| formula | space group | system | expt. | functional | remark | highest phonon wavenumber at q = 0 (without LO–TO splitting) [cm⁻¹] |
|---|---|---|---|---|---|---|
| LaPdAl5 | P4/mmm | - | - | DFT (PBEsol) | without LO-TO splitting | 327 |
| yttrium tantalate | P-4m2 | pressure: 5 GPa | YTaO4 (M fergusonite (monoclinic)) at ambient pressure: highest zone-centre phonon 825 cm⁻¹ (Raman-active modes only, Raman spectroscopy) | DFT (r2SCAN) | without LO-TO splitting | 696 |
| cesium sodium arsenide CsNa₂As | Fm-3m | - | - | PET-OMat-S (machine-learned potential) | without LO-TO splitting | 133 |
| SmMgPO | R-3m | - | - | MACE-MPA-0 (machine-learned potential) | without LO-TO splitting | 452 |
| lithium iridium oxide Li₄IrO₄ | I4/m | - | - | HISS | not the ground state; without LO-TO splitting | 789 |
| lead cadmium tin selenide Pb₂CdSnSe₄ | P3m1 | - | - | PET-MAD-S 1.6 (machine-learned potential) | without LO-TO splitting | 191 |
| yttrium zirconium nitride YZrN₂ | P4/mmm | - | - | AM05 | without LO-TO splitting | 518 |
| ruthenium nickel silicide Ru₃NiSi₄ | R3 | - | - | SevenNet-0 (machine-learned potential) | without LO-TO splitting | 321 |
| Ni₃AuInBi intermetallic | P-6m2 | - | - | hybrid DFT (HSE06) | without LO-TO splitting | 185 |
| TiSnS₂Se₂ | - | two-dimensional crystal | - | PET-OMat-S (machine-learned potential) | without LO-TO splitting | 334 |
| Ni₂Ag₂Sn₃ intermetallic | Amm2 | - | - | PET-OMat-S (machine-learned potential) | without LO-TO splitting | 194 |
| HgPt₅Pd₂ intermetallic | I4/mmm | - | - | MACE-MPA-0 (machine-learned potential) | without LO-TO splitting | 183 |
| Ti₅Rh₃ intermetallic | Im-3m | - | - | HSE12s | without LO-TO splitting | 287 |
| Cd₃PtAu₂ intermetallic | P4/mmm | - | - | DFT (PBEsol) | without LO-TO splitting | 160 |
| AgCuCoSn intermetallic | Pmmm | [010]–[100] shear strain: +3% | - | SG4 | without LO-TO splitting | 228 |
| Cd₃ZnSeTe₃ | R3m | - | - | PET-OMAD-S (machine-learned potential) | without LO-TO splitting | 187 |
| GaSnBi₂ intermetallic | Fm-3m | - | - | DFT (LDA) | without LO-TO splitting | 90 |
| BaRhIrSn₂ intermetallic | I-4m2 | - | - | PET-OMAD-S (machine-learned potential) | without LO-TO splitting | 213 |
| barium copper oxide Ba₆Cu₅O₁₅ | R32 | - | - | SevenNet-0 (machine-learned potential) | without LO-TO splitting | 532 |
| CaCuFeP2 | I-4m2 | - | - | MACE-MPA-0 (machine-learned potential) | not the ground state; without LO-TO splitting | 292 |
| C₈H₁₈N₂O₄ | C2/m | pressure: 2 GPa | - | PET-OMat-S+D3(BJ) (machine-learned potential) | without LO-TO splitting | 3093 |
| CeIrAl₄Ga₂ intermetallic | P4/mmm | - | - | DFT (PBEsol) | without LO-TO splitting | 356 |
| Mn₃Ru₃Pt₂Ni₂ intermetallic | P4mm | - | - | PET-OMat-S (machine-learned potential) | not the ground state; without LO-TO splitting | 250 |
| LaAsO₃ | R3m | - | - | DFT (LDA) | doubtful: it relaxed to a cell whose proportions differ from the given one's by over 8%; without LO-TO splitting | 741 |